With r²SCAN+rVV10, we obtain for RbSr10SnSb9 (Cc) an E_f of -1.1 eV atom⁻¹.